{"formula": "rhombohedral bismuth", "sg": "R-3m", "case": "(11-20)-oriented surface, thickness t = 9.2 Å", "xc": "PBEsol+D3(BJ)", "remark": "doubtful: it includes the strain energy of another functional's geometry", "γ_surf [J/m²]": 0.70, "measured": "Bi (phase not stated): mean surface energy = 0.55 J/m² (523 K)"}
{"formula": "Zn3InAl6", "sg": "P1", "xc": "DFT-PBEsol", "mass density [g/cm^3]": 4.711, "mean nearest-neighbour distance [Å]": 2.756, "unit-cell parameter a [Å]": 5.036, "unit cell dimension b [Å]": 5.585, "unit-cell edge length c [Å]": 6.493, "mean interatomic distance between zinc and its 12 nearest neighbouring atoms [Å]": 2.862}
{"formula": "S1 Se1 Zr1", "sg": "P3m1", "case": "sheet, 2L", "xc": "PBE+D3(BJ)", "computed lowest direct band-gap energy E_dir [eV]": 1.193}
{"formula": "Ge2 Pd1 Ru1", "sg": "Pmn2_1", "case": "(0 1 0)-oriented surface, thickness t = 5.8 Å", "xc": "DFT-r2SCAN", "γ_surf [J/m²]": 2.04}